Simulation summary

monoclinic hafnium oxide, Nb–Y defect pair (NbHf–YHf), charge -1, spin 1/2, about C1 symmetry, nucleus: Nb with 7 O at 2.00 to 2.26 Å, part of the defect and with the most spin by PBEsol on HSE06 geometries => local spin population from Voronoi analysis 0.674 electrons